Computed values

compound & symmetry & case & theory & result \\
\hline
Ba2BiInS5(010) surface & Cmc2_1, No. 36 & outermost layer S, subsurface S & r²SCAN+rVV10 & out-of-plane displacement of outer sulfur atoms (positive away from the slab centre) -0.10 angstrom \\
Cu4TiTe4 & I-42m & (001) surface, ending in Cu over 2 Te & r2SCAN & out-of-plane displacement of outer copper atoms (positive away from the slab centre) -0.28 angstrom \\
α-KErW2O8(001) surface & - & outermost layer O, subsurface O, O and O & r2SCAN & out-of-plane displacement of outer oxygen atoms (positive away from the slab centre) 0.30 angstrom \\
MgCu2-type BaPt2(100) surface & - & outermost layer a half layer of Ba, subsurface 2 Pt & r2SCAN & out-of-plane displacement of outer barium atoms (positive away from the slab centre) -0.04 angstrom \\
CuBS2(100) surface & P2_1, No. 4 & outermost layer S, subsurface Cu & r2SCAN & out-of-plane displacement of outer sulfur atoms (positive away from the slab centre) 0.16 angstrom \\
Tm(OH)2Cl(10-1) surface & P2_1/m, No. 11 & outermost layer Cl (out of OCl), subsurface Tm, O (out of OCl) and H & r²SCAN+rVV10 & out-of-plane displacement of outer chlorine atoms (positive away from the slab centre) -0.04 angstrom \\
Ca2Pt2Ag(001) surface & Immm, No. 71 & outermost layer Ca, subsurface Pt2Ag & r2SCAN & out-of-plane displacement of outer calcium atoms (positive away from the slab centre) -0.18 angstrom \\
Na3As(10-11) surface & P6_3/mmc, No. 194 & outermost layer Na, subsurface 2 Na & r2SCAN & out-of-plane displacement of outer sodium atoms (positive away from the slab centre) -0.36 angstrom \\
SrSn(010) surface & Cmcm, No. 63 & outermost layer Sr, subsurface Sn & r2SCAN & out-of-plane displacement of outer strontium atoms (positive away from the slab centre) -0.11 angstrom \\
MnSc2TeO8(010) surface & Cmmm, No. 65 & outermost layer 2 O, subsurface MnSc2TeO4 & r²SCAN+U & out-of-plane displacement of outer oxygen atoms (positive away from the slab centre) 0.05 angstrom \\
ScAl2F9(01-11) surface & P-3m1, No. 164 & outermost layer a half layer of F, subsurface F and ScAl2F6 & r2SCAN & out-of-plane displacement of outer fluorine atoms (positive away from the slab centre) -0.14 angstrom \\
Y2Ni3RhGa4(112) surface & P-4m2, No. 115 & outermost layer NiGa, subsurface Y2NiRhGa2 & r2SCAN & out-of-plane displacement of outer gallium atoms (positive away from the slab centre) 0.06 angstrom; out-of-plane displacement of outer nickel atoms (positive away from the slab centre) -0.35 angstrom \\
AgAsS(010) surface & Pnma, No. 62 & outermost layer a half layer of AgAsS, subsurface AgAsS & r2SCAN & out-of-plane displacement of outer silver atoms (positive away from the slab centre) -0.99 angstrom; out-of-plane displacement of outer arsenic atoms (positive away from the slab centre) -0.33 angstrom; out-of-plane displacement of outer sulfur atoms (positive away from the slab centre) 0.08 angstrom \\
fluorite-type AuIn2(110) surface & - & outermost layer AuIn2, subsurface AuIn2 & r2SCAN & out-of-plane displacement of outer gold atoms (positive away from the slab centre) -0.08 angstrom; out-of-plane displacement of outer indium atoms (positive away from the slab centre) 0.13 angstrom \\
Ag3SnP7 & P21/m & (100) surface, ending in Ag2Sn over 3 P & r2SCAN & out-of-plane displacement of outer tin atoms (positive away from the slab centre) -0.33 angstrom; out-of-plane displacement of outer silver atoms (positive away from the slab centre) -0.39 angstrom \\
Bi2TiO5 & Cmc21 & (310) surface, ending in O over O & r2SCAN & out-of-plane displacement of outer oxygen atoms (positive away from the slab centre) -0.27 angstrom \\
La2O(CN2)2(20-1) surface & C2/c, No. 15 & outermost layer La, subsurface N & r2SCAN & out-of-plane displacement of outer lanthanum atoms (positive away from the slab centre) -0.29 angstrom \\
Ca2P2Se6(010) surface & P2_1/c, No. 14 & outermost layer Se, subsurface Se and CaP & r2SCAN & out-of-plane displacement of outer selenium atoms (positive away from the slab centre) -0.04 angstrom \\
Cu2CoSiO5(11-1) surface & C2/m, No. 12 & outermost layer a half layer of Cu, subsurface Cu and O & r²SCAN+U & out-of-plane displacement of outer copper atoms (positive away from the slab centre) -0.45 angstrom \\
CrAu4(121) surface & I4/m, No. 87 & outermost layer CrAu4, subsurface CrAu4 & r2SCAN & out-of-plane displacement of outer gold atoms (positive away from the slab centre) 0.04 angstrom; out-of-plane displacement of outer chromium atoms (positive away from the slab centre) -0.06 angstrom \\
CuMnO2 & C2/m & (100) surface, ending in O over CuMn & r²SCAN+U & out-of-plane displacement of outer oxygen atoms (positive away from the slab centre) -0.07 angstrom \\
ErNiB4(010) surface & Pbam, No. 55 & outermost layer 2 B, subsurface Er & r2SCAN & out-of-plane displacement of outer boron atoms (positive away from the slab centre) -0.06 angstrom \\
CO2(001) surface & P4_2/mnm, No. 136 & outermost layer a half layer of CO2, subsurface CO2 & r²SCAN+rVV10 & out-of-plane displacement of outer carbon atoms (positive away from the slab centre) 0.03 angstrom; out-of-plane displacement of outer oxygen atoms (positive away from the slab centre) 0.04 angstrom \\
KSbS2(001) surface & C2/c, No. 15 & outermost layer S, subsurface KSb & r²SCAN+rVV10 & out-of-plane displacement of outer sulfur atoms (positive away from the slab centre) -0.02 angstrom \\
B2 BaSe(211) surface & - & outermost layer BaSe, subsurface BaSe & r²SCAN+rVV10 & out-of-plane displacement of outer barium atoms (positive away from the slab centre) -0.17 angstrom; out-of-plane displacement of outer selenium atoms (positive away from the slab centre) 0.01 angstrom \\
NiAuIn2(10-10) surface & P-3m1, No. 164 & outermost layer In, subsurface NiAu & r2SCAN & out-of-plane displacement of outer indium atoms (positive away from the slab centre) -0.22 angstrom \\
VCoB3(110) surface & Cmcm, No. 63 & outermost layer V, subsurface Co & r2SCAN & out-of-plane displacement of outer vanadium atoms (positive away from the slab centre) -0.17 angstrom \\
double perovskite Ba2MgMoO6(100) surface & - & outermost layer a half layer of Ba, subsurface O & r2SCAN & out-of-plane displacement of outer barium atoms (positive away from the slab centre) -0.28 angstrom \\
Cu2GaAl3(100) surface & P-4m2, No. 115 & outermost layer a half layer of CuGaAl, subsurface CuAl2 & r2SCAN & out-of-plane displacement of outer copper atoms (positive away from the slab centre) -0.07 angstrom; out-of-plane displacement of outer gallium atoms (positive away from the slab centre) -0.20 angstrom; out-of-plane displacement of outer aluminum atoms (positive away from the slab centre) -0.15 angstrom \\
beta-MoNi4(101) surface & - & outermost layer Ni, subsurface Ni and Mo & r2SCAN & out-of-plane displacement of outer nickel atoms (positive away from the slab centre) -0.13 angstrom \\
β-MoO3 & P21/c & (102) surface, ending in O over MoO & r2SCAN & out-of-plane displacement of outer oxygen atoms (positive away from the slab centre) 0.83 angstrom \\
Ti4ON3(110) surface & Pm-3m, No. 221 & outermost layer a half layer of Ti2N2, subsurface Ti2ON & r2SCAN & out-of-plane displacement of outer titanium atoms (positive away from the slab centre) -0.27 angstrom; out-of-plane displacement of outer nitrogen atoms (positive away from the slab centre) -0.08 angstrom \\